DFT-r2SCAN predicts that an O atom (neighbours Zn at 1.89 Å (which has 4 O), Zn at 1.94 Å (3 O), In at 2.05 Å (4 O), Zn at 2.33 Å (5 O); 3.89 Å from the defect) at an O vacancy holding one H (charge -1; as H on metal; the missing O was bonded to 1 In and 3 Zn; nearest metals In at 1.4 Å, Zn at 2.2 Å, Zn at 2.4 Å, Zn at 3.0 Å and In at 3.2 Å) in amorphous-phase InGaZnO4 (remark: such values missed their lab check; a learned potential made the glass; metals trap two of the electrons, and in HSE06 such forms are almost never as stable as charge +1; includes a lasting rearrangement of the glass) has an electric quadrupole coupling constant C_Q of the O-17 nucleus of 4.05 MHz and a η_Q of 0.82.